Computed values

| Crystal | Space group | System | Method | Work function [eV] |
|---|---|---|---|---|
| In4IrCa (001) | Pmma | 14.9 Å film | hybrid DFT (HSE06) | 3.50 |
| CuAg2Mg (100) | I4/mmm | 10.0 Å film | DFT (r2SCAN) | 4.01 |
| WMoSi2 | P4mm | (110) surface, 6.7 Å film | DFT (PBEsol) | 4.57 |
| In4Zr5Hf (110) | P4/mmm | 8.8 Å film | DFT (PBEsol) | 3.97 |
| Heusler Ru2TiSi (110) | - | 10.5 Å film | DFT (PBEsol) | 4.44 |
| Pd3Se (110) | Cmcm | 9.1 Å film | DFT (PBEsol) | 4.98 |
| Nb4AgSnC2 | P-6m2 | (11-20) surface, 4.8 Å film | HISS | 3.98 |
| RbFeS2 | C2/c | (001) surface, 4.8 Å film | DFT (LDA) | 4.69 |
| CoRh (110) | I4_1/amd | 6.4 Å film | r²SCAN+rVV10 | 4.68 |
| TaRh2 | Pnma | (001) surface, 4.1 Å film | r²SCAN+SOC | 4.24 |
| GeSiC2 (100) | Ama2 | 10.6 Å film | DFT (r2SCAN) | 4.95 |
| In4AuPdSr2 (010) | Amm2 | 9.1 Å film | rev-vdW-DF2 | 3.74 |
| Ni2TiSi3 (101) | I4/mmm | 3.7 Å film | DFT (r2SCAN) | 4.62 |
| TaNb7 | I4/mmm | (100) surface, 9.2 Å film | r²SCAN+SOC | 4.62 |
| ScBaP (100) | P4/nmm | 10.5 Å film | DFT (LDA) | 1.96 |
| GaCu2PdSc4 (10-10) | R-3m | 6.6 Å film | HISS | 3.37 |
| NiCo2Rh (100) | I4/mmm | 3.6 Å film | vdW-DF2 | 5.12 |
| La2Sb (100) | I4/mmm | 9.1 Å film | DFT (r2SCAN) | 2.79 |
| SrMgPd | Pnma | (100) surface, 15.0 Å film | optB88-vdW | 3.82 |
| NiLu | - | film with its surfaces parallel to the (010) planes, about 8 Å thick | DFT (PBEsol) | 3.75 |
| CaYPt4In2 | P-6m2 | (11-20) surface, 6.8 Å film | hybrid DFT (HSE06) | 3.82 |
| CoNb5 (100) | Cmmm | 9.1 Å film | DFT (LDA) | 4.19 |
| Ni2MgH3 (110) | Cmce | 6.0 Å film | r²SCAN+rVV10 | 4.06 |
| SnZnCo (100) | Ama2 | 10.3 Å film | r²SCAN+rVV10 | 4.62 |